Task: estimate the HSE06 with spin–orbit coupling result for K2PtTe2 [Immm].
Answer: intrinsic S at 600 K -312 μV/K and intrinsic S at 900 K -279 μV/K

Q: What does r2SCAN with spin–orbit coupling give for potassium arsenide [#194] (remark: The undoped crystal's own electrons and holes change the coefficient by 10 μV/K or more up to 10¹⁹ per cm³ at 600 K and up to 10²⁰ at 900 K, and the second set's often at heavier doping and lower temperature too. Those values, of which some even have their sign reversed, hang on the gap, and on giving electrons and holes the same relaxation time. r2SCAN usually makes a gap too narrow. HSE06 gives these bands a gap of 0.71 eV; The holes are so heavy that they may hop rather than move in bands, which the calculation assumes)?
A: The Sa (undoped, 300 K) is -749 μV/K and the intrinsic Scc(300 K) is -756 μV/K.